Formula	Space group	Method	Highest phonon energy [meV]
D022 Ga<sub>3</sub>Nb	-	r²SCAN	34
Zn<sub>2</sub>Rh<sub>4</sub>MgSi	P4/mmm	r²SCAN	42
CsCl-type BeTi	-	r²SCAN	68
SnAuY	P6<sub>3</sub>mc	PBEsol+SOC	23
GaV<sub>4</sub>C<sub>3</sub>	P6<sub>3</sub>/mmc	r²SCAN	92
TaIrGa	P-62m	r²SCAN	30
ordered Zr<sub>0.5</sub>Ti<sub>0.5</sub>Te<sub>2</sub>	P2/m	r²SCAN	31
La<sub>8</sub>As<sub>4</sub>Se<sub>3</sub>S	R-3m	r²SCAN	25